Crystal & Functional & Remark & Result \\
\hline
orthorhombic CuSe2(010) on cubic ZrO2(110) & r2SCAN+rVV10 & this method failed a lab check: work of separation & work of separation 0.620 J/m² \\
monoclinic Ba2Bi2O5(100) on wurtzite-stannite Cu2CdSiS4(010) & r2SCAN+rVV10 & - & work of separation 0.601 J/m²; shortest distance across 1.94 Å; interface dipole -1.12 eV \\
hexagonal Sm(0001) on orthorhombic YBO3(100) & r2SCAN+rVV10 & this method failed a lab check: work of separation & work of separation 1.63 J/m² \\
tetragonal Ba4As2O(001) on orthorhombic CsCuO(100) & r2SCAN+rVV10 & - & work of separation 0.577 J/m²; shortest distance across 2.38 Å; interface dipole 1.15 eV \\
P-3m1 HfTe2(0001) on Fd-3m LaRh2(111) & r2SCAN+rVV10 & - & work of separation 1.49 J/m²; shortest distance across 2.49 Å; contact potential 1.91 eV \\
I4/mmm MoSi2(001) on P-3m1 BaMg2As2(0001), fit 2 & r2SCAN+rVV10 & this method failed a lab check: work of separation & work of separation 1.15 J/m² \\
P63/mmc LiO(10-12) on Fd-3m Ge(100), fit 2 & r2SCAN+rVV10 & - & work of separation 2.58 J/m²; shortest distance across 1.77 Å; interface dipole -0.959 eV \\
face-centered cubic Pt(111) on rhombohedral AlF3(0001) & r2SCAN+rVV10 & this method failed a lab check: work of separation & work of separation 0.470 J/m² \\
hexagonal Mg(10-10) on tetragonal TiH2(101) & r2SCAN+rVV10 & - & work of separation 1.65 J/m²; shortest distance across 1.96 Å; contact potential -0.488 eV \\
monoclinic ScAl3N4(010) [wurtzite (11-20)] on tetragonal Bi2O2Se(112) & r2SCAN+rVV10 & - & work of separation 1.03 J/m²; shortest distance across 1.78 Å; interface dipole -0.162 eV \\
F-43m InAs(110) on R-3c Ba3W2O9(01-12) & r2SCAN+rVV10 & - & work of separation 0.575 J/m²; shortest distance across 2.29 Å; interface dipole 1.25 eV \\
P-6m2 NbN(10-10) on Pmmn Ag3Sn(001) & r2SCAN+rVV10 & - & work of separation 1.33 J/m²; shortest distance across 2.17 Å; contact potential 1.09 eV \\
triclinic Ca2V2O7(101) on orthorhombic ZnSiN2(010) & r2SCAN+rVV10 & - & work of separation 1.28 J/m²; shortest distance across 1.68 Å; interface dipole -0.605 eV \\
cubic K2Se(110) on tetragonal CuInS2(110) & r2SCAN+rVV10 & - & work of separation 0.802 J/m²; shortest distance across 2.62 Å; interface dipole -2.27 eV \\
Fm-3m TiN(100) on P213 FeSi(100) & r2SCAN+rVV10 & this method failed a lab check: work of separation & work of separation 3.36 J/m² \\
bilayer of PtSe2 & r2SCAN+rVV10 & this method failed a lab check: work of separation & work of separation 0.337 J/m² \\
hexagonal AuSn(10-11) on α-V3S(100), coincidence cell 3 & r2SCAN+rVV10 & - & work of separation 2.55 J/m²; shortest distance across 2.62 Å; contact potential 1.04 eV \\
Pm-3m NiAl(110) on Pca21 HfO2(110) & r2SCAN+rVV10 & this method failed a lab check: work of separation & work of separation 1.91 J/m² \\
TaN(11-20) [P-6m2] on tetragonal TaO2(100) & r2SCAN+rVV10 & - & work of separation 4.98 J/m²; shortest distance across 2.11 Å; contact potential 0.293 eV \\
anti-CdI2-structured Ta2C(01−12) with a Ca(001) overlayer & r2SCAN+rVV10 & - & work of separation 1.99 J/m²; work of adhesion (at most twice the metal's surface energy) 1.10 J/m²; contact angle 0 degrees; spacing 2.05 Å \\
body-centered cubic V(100) on orthorhombic InBr(010) & r2SCAN+rVV10 & this method failed a lab check: work of separation & work of separation 1.54 J/m² \\
monoclinic SrSiO3(100) on NaCl-type TbN(100), coincidence cell 2 & r2SCAN+rVV10 & - & work of separation 0.676 J/m²; shortest distance across 2.39 Å; interface dipole -1.44 eV \\
Imma BaAg2(011) on I-4 Cu2ZnGeTe4(100) & r2SCAN+rVV10 & this method failed a lab check: work of separation & work of separation 1.30 J/m² \\
face-centered cubic Pd(100) on tetragonal Ba2SnO4(001) & r2SCAN+rVV10 & this method failed a lab check: work of separation & work of separation 1.08 J/m² \\
hexagonal PdTe(10-10) on orthorhombic AlGaN2(100) [wurtzite (11-20)] & r2SCAN+rVV10 & this method failed a lab check: work of separation & work of separation 0.805 J/m² \\
trigonal TiTe2(0001) on cubic NaF(100) & r2SCAN+rVV10 & this method failed a lab check: work of separation & work of separation 0.232 J/m² \\
tetragonal Zr2Si(001) on rutile-type IrO2(110) & r2SCAN+rVV10 & - & work of separation 5.58 J/m²; shortest distance across 2.08 Å; contact potential -1.89 eV \\
rhombohedral Al4C3(0001) on hexagonal WSe2(0001) & r2SCAN+rVV10 & - & work of separation 0.535 J/m²; shortest distance across 2.85 Å; interface dipole 0.0362 eV \\
marcasite-type NiSb2(101) on fcc Cu(100), coincidence cell 4 & r2SCAN+rVV10 & - & work of separation 1.95 J/m²; shortest distance across 2.42 Å; contact potential 0.0960 eV \\
Pm-3m ScPd3(111) on R-3m Sr3V2O8(0001) & r2SCAN+rVV10 & this method failed a lab check: work of separation & work of separation 1.11 J/m² \\
trigonal HfSe2(0001) on cubic GaP(110), coincidence cell 3 & r2SCAN+rVV10 & - & work of separation 0.225 J/m²; shortest distance across 3.40 Å; interface dipole 0.0195 eV \\
monoclinic Pb2O3(100) on orthorhombic Sb2S3(100) & r2SCAN+rVV10 & - & work of separation 0.380 J/m²; shortest distance across 2.05 Å; interface dipole -0.986 eV \\